Calculated properties

- Mg2PbGeAs4 (space group I-4): MACE-MPA-0 (machine-learned potential) (remark: without LO-TO splitting) ω_max(Γ) 294 1/cm
- monoclinic Pt2Si2Zn (space group C2/m, #12), on the lattice of MgPt2Si2: HSE12 calculated band gap 0.00 eV
- Sr3InO (space group Pm-3m): PBEsol direction-averaged ω_p 2.865 eV, direction-averaged ρλ 21.82 10⁻¹⁶ Ω m², Hill-averaged Poisson ratio 0.317
- monoclinic CaMg5Se6 (space group C2/m, #12), at 2 GPa: PBEsol volume per atom 20.4 Å³/atom
- trigonal F2O6P2Te (space group P-3, #147): HSE06+D3 calculated direct band gap 5.135 eV
- L12 PtNi3 (space group Pm-3m), +1% biaxial strain in the (001) plane: PET-OMat-S (machine-learned potential) energy difference ΔE with respect to the unstrained lattice 1.857 meV atom⁻¹, avg. in-plane stress (+ = tension) 2.403 GPa
- cubic CaF6NaRb2 (space group Fm-3m, #225), at 9 GPa: SCAN+rVV10 (remark: doubtful: a missing or small moment may come from starting with too little spin, or none) density of states within about 0.2 eV of the Fermi energy 1.766 states/eV per atom
- GeSiO4 (space group Cmmm): PET-OMat-S (machine-learned potential) direction-averaged lattice contribution to the thermal conductivity at 300 K 39.99 W/(m·K), κ_l,avg (300 K, no isotope scattering) 41.57 W/(m·K)
- LaRuNiP2 (space group I-4m2): r2SCAN-L formation energy per atom -0.98 eV atom⁻¹
- Ta3Sn2PbSe6 (space group P-62m): PET-MAD-S 1.6 (machine-learned potential) volume per atom 24.2 Å³/atom
- rhombohedral CTiV (space group R-3m, #166): SevenNet-0 (machine-learned potential) volume per atom 12.2 Å³/atom
- orthorhombic ordered Cd0.4Zn0.6S0.4Se0.6 (space group Imm2, #44), -2.25% uniaxial strain along [010]: r²SCAN energy difference ΔE with respect to the unstrained lattice 2.622 meV atom⁻¹, σ_uniaxial (tensile > 0) -1.590 GPa
- monoclinic Cl6RbV (space group C2/m, #12): PET-OMat-S (machine-learned potential) (remark: doubtful: it relaxed to a cell whose proportions differ from the given one's by over 8%) formation energy per atom -1.44 eV atom⁻¹
- rhombohedral AuBa2Cu (space group R3m, #160), +1.2% uniaxial strain along [1-100]: PBEsol (remark: without LO-TO splitting) ω_max(Γ) 146 1/cm
- tetragonal NbNiSi (space group I4/mmm, #139): PBEsol formation energy per atom -0.76 eV atom⁻¹
- tetragonal Al2BGaN4 (space group I-4, #82), -1% biaxial strain in the (001) plane: DD-RSH-CAM calculated band gap 5.08 eV
- rhombohedral AuCa2P (space group R3m, #160): r²SCAN crystallographic density D_x 4.724 g/cm3, average distance from each atom to its closest neighbor 2.917 Å, cell length a 4.217 Å, cell length c 21.10 Å, average distance from the Ca site to its 6 nearest neighbors 3.014 Å
- rhombohedral Ru3Si4W (space group R3, #146): HISS (remark: without LO-TO splitting) ω_max(Γ) 463 1/cm
- monoclinic AlAsPTl (space group Cc, #9): PBEsol CBM effective mass 0.04 m₀
- Cd4HgS4Te (space group Imm2), +1% biaxial strain in the (001) plane: LDA energy difference ΔE with respect to the unstrained lattice 0.780 meV atom⁻¹, avg. in-plane stress (+ = tension) 0.476 GPa
- tetragonal ClK2ORb (space group P4/mbm, #127): LDA hole eff. mass (directional harmonic avg.) 0.997 m₀
- monoclinic O8Sc3Y (space group Cm, #8), +0.8% biaxial strain in the (010) plane: SevenNet-l3i5 (machine-learned potential) volume per atom 11.6 Å³/atom
- monoclinic C3Pb2Si3 (space group Pm, #6): PBEsol volume per atom 15.9 Å³/atom
- orthorhombic ordered In0.2Al0.8P0.6As0.4 (space group Imm2, #44): SevenNet-l3i5 (machine-learned potential) formation energy per atom -0.51 eV atom⁻¹